Simulation summary

Within PBEsol, HfLiNO (Pmmn) is found to have a lowest optical phonon at the zone centre (negative if imaginary) of 103.1 cm⁻¹.